| Formula | Space group | Theory | Result |
|---|---|---|---|
| AlTa2Zn3 | P63/mmc | DFT-r2SCAN | unscreened plasma energy of the conduction electrons 3.47 eV; smallest eigenvalue of the unscreened plasma frequency tensor 2.90 eV; lowest-energy plasmon 17.72 eV; percentage of solar radiation absorbed by an opaque slab 46 %; daylight transmittance of a 10 nm film 22 %; hyperbolic spectral bandwidth Δ(ħω) 0.00 eV |
| MnRu3 | Pmmn | DFT-r2SCAN | V_zz(Mn) -0.54 ×10²¹ V/m²; asymmetry parameter of the electric field gradient at Mn 0.68; magnitude of the Mn quadrupole coupling constant 4.31 MHz; highest Mn NQR frequency 1.20 MHz |
| ZrPdCuAl | P-3m1 | DFT-r2SCAN | magnitude of the Pd quadrupole coupling constant 42.6 MHz; highest Pd NQR frequency 12.8 MHz; V_zz(Cu) -0.86 ×10²¹ V/m²; asymmetry parameter of the electric field gradient at Cu 0.00; magnitude of the Cu quadrupole coupling constant 4.57 MHz; highest Cu NQR frequency 2.28 MHz |
| Ca3In2Mg3 | P-62m | DFT-r2SCAN | mean atomic volume 29.6 Å³ per atom |